{"compound": "Na3LiC2O6", "space_group": "P-6m2", "method": "DD-r2SCANH", "calculated energy band gap [eV]": 7.8}